Computed values

According to transition-state theory with Eckart tunneling on ωB97M-V//ωB97X-D3(BJ), the protonolysis reaction SiH$_2$Cl$_2$(g) + HI(g) → SiHCl$_2$I(g) + H$_2$(g) (remark: this method missed its lab check on rates) has a log₁₀ of the second-order rate constant (cm³ molecule⁻¹ s⁻¹) in the infinite-pressure limit at 100 °C of -35.8, a log₁₀ of the second-order rate constant (cm³ molecule⁻¹ s⁻¹) in the infinite-pressure limit at 200 °C of -30.9, a log₁₀ of the second-order rate constant (cm³ molecule⁻¹ s⁻¹) in the infinite-pressure limit at 300 °C of -27.7 and a log₁₀ of the second-order rate constant (cm³ molecule⁻¹ s⁻¹) in the infinite-pressure limit at 400 °C of -25.4. According to transition-state theory with Eckart tunneling on r2SCAN-D4//ωB97X-D3(BJ), the gas-phase reaction HN(CH3)2 + cyclo[OSiH2OSiH2OSiH2] → CH3N(CH3)SiH2OSiH2OSiH2OH (second reactant: a molecular model of a siloxane ring of three Si; surface modeled: silica) (remark: not checked against measurements) has a log₁₀ of the second-order rate constant (cm³ molecule⁻¹ s⁻¹) in the infinite-pressure limit at 100 °C of -25.4, a log₁₀ of the second-order rate constant (cm³ molecule⁻¹ s⁻¹) in the infinite-pressure limit at 200 °C of -23.0, a log₁₀ of the second-order rate constant (cm³ molecule⁻¹ s⁻¹) in the infinite-pressure limit at 300 °C of -21.5 and a log₁₀ of the second-order rate constant (cm³ molecule⁻¹ s⁻¹) in the infinite-pressure limit at 400 °C of -20.3. According to transition-state theory with Eckart tunneling on PBE0-D3(BJ)//ωB97X-D3(BJ), WF$_6$ + CH$_3$CH(CH$_3$)OH → W(CH$_3$CH(CH$_3$)O)F$_5$ + HF (protonolysis, gas phase) (remark: the same calculation in ωB97M-V missed its lab check on rates) has a log₁₀ of the second-order rate constant (cm³ molecule⁻¹ s⁻¹) in the infinite-pressure limit at 100 °C of -21.9, a log₁₀ of the second-order rate constant (cm³ molecule⁻¹ s⁻¹) in the infinite-pressure limit at 200 °C of -20.5, a log₁₀ of the second-order rate constant (cm³ molecule⁻¹ s⁻¹) in the infinite-pressure limit at 300 °C of -19.5 and a log₁₀ of the second-order rate constant (cm³ molecule⁻¹ s⁻¹) in the infinite-pressure limit at 400 °C of -18.8. At the transition-state theory with Eckart tunneling on PBE0-D3(BJ)//ωB97X-D3(BJ) level, the gas-phase reaction MoH2Cp2 + Si(OH)(NH2)3 → MoH2(OSi(NH2)3)Cp + CpH (second reactant: a molecular model of a silanol on nitride; surface modeled: silicon nitride) (remark: not checked against measurements) shows a log₁₀ of the second-order rate constant (cm³ molecule⁻¹ s⁻¹) in the infinite-pressure limit at 100 °C of -37.1, a log₁₀ of the second-order rate constant (cm³ molecule⁻¹ s⁻¹) in the infinite-pressure limit at 200 °C of -32.8, a log₁₀ of the second-order rate constant (cm³ molecule⁻¹ s⁻¹) in the infinite-pressure limit at 300 °C of -29.9 and a log₁₀ of the second-order rate constant (cm³ molecule⁻¹ s⁻¹) in the infinite-pressure limit at 400 °C of -27.9. According to transition-state theory with Eckart tunneling on ωB97M-V//ωB97X-D3(BJ), the gas-phase reaction Ru(EtCp)(dmpd) + C6H5OH → Ru(OC6H5)(EtCp) + Hdmpd (second reactant: a molecular model of a phenolic hydroxyl; surface modeled: an oxidised carbon mask, or a resist; Hdmpd: 2,4-dimethyl-1,3-pentadiene, dmpd: 2,4-dimethylpentadienyl) (remark: not checked against measurements; part of the path wasn't followed, so the barrier may be higher) has a log₁₀ of the second-order rate constant (cm³ molecule⁻¹ s⁻¹) in the infinite-pressure limit at 100 °C of -27.4, a log₁₀ of the second-order rate constant (cm³ molecule⁻¹ s⁻¹) in the infinite-pressure limit at 200 °C of -24.2, a log₁₀ of the second-order rate constant (cm³ molecule⁻¹ s⁻¹) in the infinite-pressure limit at 300 °C of -22.7 and a log₁₀ of the second-order rate constant (cm³ molecule⁻¹ s⁻¹) in the infinite-pressure limit at 400 °C of -21.8. According to transition-state theory with Eckart tunneling on PW6B95-D3(BJ)//ωB97X-D3(BJ), the gas-phase reaction MoOF4 + Si(NH2)(OSiH3)3 → Mo(NHSi(OSiH3)3)(OH)F4 (second reactant: a molecular model of an amino group on oxide; surface modeled: silicon oxynitride) (remark: not checked against measurements) has a log₁₀ of the second-order rate constant (cm³ molecule⁻¹ s⁻¹) in the infinite-pressure limit at 100 °C of -34.5, a log₁₀ of the second-order rate constant (cm³ molecule⁻¹ s⁻¹) in the infinite-pressure limit at 200 °C of -30.9, a log₁₀ of the second-order rate constant (cm³ molecule⁻¹ s⁻¹) in the infinite-pressure limit at 300 °C of -28.5 and a log₁₀ of the second-order rate constant (cm³ molecule⁻¹ s⁻¹) in the infinite-pressure limit at 400 °C of -26.7. According to transition-state theory with Eckart tunneling on PBE0-D3(BJ)//ωB97X-D3(BJ), the gas-phase reaction RuO4 + SiF(OSiH3)3 → RuO3(OSi(OSiH3)3)F (second reactant: a molecular model of a fluoride; surface modeled: silica) (remark: not checked against measurements; a lower saddle may exist) has a log₁₀ of the second-order rate constant (cm³ molecule⁻¹ s⁻¹) in the infinite-pressure limit at 100 °C of -34.8, a log₁₀ of the second-order rate constant (cm³ molecule⁻¹ s⁻¹) in the infinite-pressure limit at 200 °C of -30.6, a log₁₀ of the second-order rate constant (cm³ molecule⁻¹ s⁻¹) in the infinite-pressure limit at 300 °C of -27.9 and a log₁₀ of the second-order rate constant (cm³ molecule⁻¹ s⁻¹) in the infinite-pressure limit at 400 °C of -25.9. At the transition-state theory with Eckart tunneling on PBE0-D3(BJ)//ωB97X-D3(BJ) level, the gas-phase conversion of ZnCl$_2$ to Zn(SiCl$_3$)Cl via silylation by SiHCl$_3$ with release of HCl (remark: not checked against measurements) shows a log₁₀ of the second-order rate constant (cm³ molecule⁻¹ s⁻¹) in the infinite-pressure limit at 100 °C of -36.9, a log₁₀ of the second-order rate constant (cm³ molecule⁻¹ s⁻¹) in the infinite-pressure limit at 200 °C of -31.8, a log₁₀ of the second-order rate constant (cm³ molecule⁻¹ s⁻¹) in the infinite-pressure limit at 300 °C of -28.5 and a log₁₀ of the second-order rate constant (cm³ molecule⁻¹ s⁻¹) in the infinite-pressure limit at 400 °C of -26.1. At the transition-state theory with Eckart tunneling on ωB97M-V//ωB97X-D3(BJ) level, the gas-phase ligand exchange MoH2Cp2 + BCl3 → MoHCp2Cl + BHCl2 (remark: not checked against measurements) shows a log₁₀ of the second-order rate constant (cm³ molecule⁻¹ s⁻¹) in the infinite-pressure limit at 100 °C of -20.6, a log₁₀ of the second-order rate constant (cm³ molecule⁻¹ s⁻¹) in the infinite-pressure limit at 200 °C of -19.5, a log₁₀ of the second-order rate constant (cm³ molecule⁻¹ s⁻¹) in the infinite-pressure limit at 300 °C of -18.8 and a log₁₀ of the second-order rate constant (cm³ molecule⁻¹ s⁻¹) in the infinite-pressure limit at 400 °C of -18.2. At the transition-state theory with Eckart tunneling on CCSD(T)//ωB97X-D3(BJ) level, the ligand-exchange pathway from TaF$_5$ + SiCl$_4$ to TaClF$_4$ + SiCl$_3$F in the gas phase (remark: not checked against measurements; its basis overbinds saddles with such heavy atoms, so the barrier is probably too low) shows a log₁₀ of the second-order rate constant (cm³ molecule⁻¹ s⁻¹) in the infinite-pressure limit at 100 °C of -22.6, a log₁₀ of the second-order rate constant (cm³ molecule⁻¹ s⁻¹) in the infinite-pressure limit at 200 °C of -20.9, a log₁₀ of the second-order rate constant (cm³ molecule⁻¹ s⁻¹) in the infinite-pressure limit at 300 °C of -19.8 and a log₁₀ of the second-order rate constant (cm³ molecule⁻¹ s⁻¹) in the infinite-pressure limit at 400 °C of -19.0. According to transition-state theory with Eckart tunneling on CCSD(T)//ωB97X-D3(BJ), the gas-phase conversion of GeCl$_4$ to GeCl$_3$SiH$_3$ via silylation by Si$_2$H$_6$ with release of SiH$_3$Cl (remark: not checked against measurements; its basis overbinds saddles with such heavy atoms, so the barrier is probably too low) has a log₁₀ of the second-order rate constant (cm³ molecule⁻¹ s⁻¹) in the infinite-pressure limit at 100 °C of -47.7, a log₁₀ of the second-order rate constant (cm³ molecule⁻¹ s⁻¹) in the infinite-pressure limit at 200 °C of -40.6, a log₁₀ of the second-order rate constant (cm³ molecule⁻¹ s⁻¹) in the infinite-pressure limit at 300 °C of -35.9 and a log₁₀ of the second-order rate constant (cm³ molecule⁻¹ s⁻¹) in the infinite-pressure limit at 400 °C of -32.6. According to transition-state theory with Eckart tunneling on r2SCAN-D4//ωB97X-D3(BJ), the abstraction RuCl2(CO)3(g) + H(g) → RuCl(CO)3(g) + HCl(g) (remark: not checked against measurements; in ωB97M-V at 300 °C it's limited by collisions, so only an upper bound; overstated, as the saddle lies below the reactants) has a log₁₀ of the second-order rate constant (cm³ molecule⁻¹ s⁻¹) in the infinite-pressure limit at 100 °C of -8.7, a log₁₀ of the second-order rate constant (cm³ molecule⁻¹ s⁻¹) in the infinite-pressure limit at 200 °C of -8.6, a log₁₀ of the second-order rate constant (cm³ molecule⁻¹ s⁻¹) in the infinite-pressure limit at 300 °C of -8.6 and a log₁₀ of the second-order rate constant (cm³ molecule⁻¹ s⁻¹) in the infinite-pressure limit at 400 °C of -8.5.